{"formula": "ZrGeTeSe3", "sg": "Cmc2_1", "case": "temperature: 600 K", "xc": "r²SCAN+rVV10", "median group velocity of heat-carrying phonons along the direction of lowest thermal conductivity [km s⁻¹]": 1.3, "median heat-carrier lifetime in the least thermally conductive direction [ps]": 35}
{"formula": "CdHg2Te2Se", "sg": "Cmc2_1", "xc": "r²SCAN+SOC", "remark": "The undoped crystal's own electrons and holes change the coefficient by 10 μV/K or more up to 10¹⁹ per cm³ at 300 K, up to 10²⁰ at 600 K and up to 10²⁰ at 900 K, and the second set's often at heavier doping and lower temperature too. Those values, of which some even have their sign reversed, hang on the gap, and on giving electrons and holes the same relaxation time. r2SCAN can close a real gap. HSE06 gives these bands a gap of 0.25 eV", "intrinsic Seebeck coefficient at 300 K with DOS scattering [μV K⁻¹]": -57, "intrinsic Seebeck coefficient at 600 K with DOS scattering [μV K⁻¹]": -38, "intrinsic Seebeck coefficient at 900 K with DOS scattering [μV K⁻¹]": -35}
{"formula": "Ta2O5", "sg": "Cm", "xc": "r2SCAN", "remark": "signs depend on the cell's orientation", "r33^el [pm/V]": -0.45, "r11^el [pm/V]": -0.25, "r51^el [pm/V]": -0.23, "r62^el [pm/V]": -0.01, "r13^el [pm/V]": -0.22, "r21^el [pm/V]": 0.00}
{"formula": "LaGe", "sg": "Cmcm", "xc": "r2SCAN", "temperature coefficient of resistivity at 300 K [% per K]": 0.35, "electrical resistivity at 77 K [uOhm cm]": 12, "resistivity of a 8 nm nanowire along the most favorable of the three axes at 300 K [uOhm cm]": 68, "current-weighted carrier mean free path ℓ (300 K) [nm]": 3.5, "τ_Drude (300 K) [fs]": 8.5, "carrier thermal conductivity at 300 K according to the Wiedemann–Franz law [W m-1 K-1]": 11}